the gas-phase dissociative ionization e⁻ + As(O)H → AsH⁺ + O + 2 e⁻ by r2SCAN-D4//ωB97X-D3(BJ) (remark: not checked against measurements) → 0 K thermochemical threshold energy 14.36 eV
gas-phase dissociative ionization e⁻ + SiMe3(SH) → SiMe2(SH) + CH3⁺ + 2 e⁻ by PBE0-D3(BJ)//ωB97X-D3(BJ) (remark: not checked against measurements) → 0 K thermochemical threshold energy 13.71 eV
the gas-phase dissociative electron attachment e⁻ + Ta(NtBu)F3 → Ta(NtBu)F2⁻ + F by ωB97M-V//ωB97X-D3(BJ) (remark: not checked against measurements) → 0 K thermochemical threshold energy 5.01 eV
F⁺ fragment ion production via e⁻ + TaHF3 → TaHF2 + F⁺ + 2e⁻ in the gas phase by r2SCAN-D4//ωB97X-D3(BJ) (remark: not checked against measurements; a ground state's spin is unsure) → 0 K thermochemical threshold energy 23.63 eV
gas-phase dissociative ionization e⁻ + AlMe2Ph → AlMe2 + Ph⁺ + 2 e⁻ by B2GP-PLYP-D3(BJ)//ωB97X-D3(BJ) (remark: not checked against measurements) → 0 K thermochemical threshold energy 12.22 eV
H⁺ fragment ion production via e⁻ + InHI → InI + H⁺ + 2e⁻ in the gas phase by ωB97M-V//ωB97X-D3(BJ) (remark: not checked against measurements) → 0 K thermochemical threshold energy 14.36 eV
ion-pair production in the gas phase (e + SeCl(SH) → SeCl⁺ + SH⁻ + e) by ωB97M-V//ωB97X-D3(BJ) (remark: not checked against measurements) → 0 K thermochemical threshold energy 9.42 eV
gas-phase dissociative electron attachment e⁻ + GaMe2(SH) → GaMe(SH) + CH3⁻ by B2GP-PLYP-D3(BJ)//ωB97X-D3(BJ) (remark: not checked against measurements) → 0 K thermochemical threshold energy 3.19 eV
gas-phase dissociative ionization e⁻ + AlMe2(dmae) → AlMe2 + dmae⁺ (rearranged) + 2 e⁻, dmae: 2-dimethylaminoethoxo by ωB97M-V//ωB97X-D3(BJ) (remark: not checked against measurements) → 0 K thermochemical threshold energy 10.80 eV
the gas-phase dissociative ionization e⁻ + SbHMe2 → SbHMe⁺ + CH3 + 2 e⁻ by ωB97M-V//ωB97X-D3(BJ) (remark: not checked against measurements) → 0 K thermochemical threshold energy 10.45 eV
gas-phase EI fragmentation pathway IrI(CO)2 + e⁻ → [IrI(CO)]⁺ + CO + 2e⁻ by r2SCAN-D4//ωB97X-D3(BJ) (remark: not checked against measurements) → 0 K thermochemical threshold energy 11.43 eV
dissociative (e,2e) reaction of gas-phase LaBr yielding La⁺ and atomic Br by CCSD(T)//ωB97X-D3(BJ) (remark: not checked against measurements; includes a large, rough spin-orbit shift; a ground state's spin is unsure; an atom's spin-orbit lowering may be too small) → 0 K thermochemical threshold energy 10.01 eV